Computed values

Task: estimate the PET-MAD-S 1.6 (machine-learned potential) result for zinc-blende SiGe [F-43m].
Answer: alloy formation energy referenced to the Fd-3m phases of silicon and germanium 9.045 meV/atom

Q: What does GFN1-xTB (tight binding) give for cubic Ge7Si [P-43m, #215]?
A: The alloy formation energy referenced to the Fd-3m phases of silicon and germanium is -19.05 meV/atom.